Compound	Symmetry	System	Method	Remark	Formation energy [eV/atom]	lab value
HfMo2CrN4	P3m1	-	DFT-LDA	doubtful: it includes the strain energy of another functional's geometry	-0.95	-
α-B2O3	P3121	started as P3121	GGA-PBEsol	-	-2.45	formation enthalpy -1273.5 kJ/mol (hexagonal, 298 K)
SrPtO3	P63/mmc	-	HSE06 hybrid DFT	-	-1.46	-
Ru2HfGe2	I4/mmm	-	SevenNet-l3i5 (machine-learned potential)	-	-0.40	-
NaLi2AgI4	Aem2	-	PET-MAD-S 1.6+D3(BJ) (machine-learned potential)	-	-1.29	-
Pt2Ge	P63/mmc	-	PET-OMat-S (machine-learned potential)	-	-0.25	-
AuInSTe	R3m	-	PET-OMat-S (machine-learned potential)	-	-0.23	-
Ga3Al2N4P	R3m	-	GGA-PBEsol	-	-0.73	-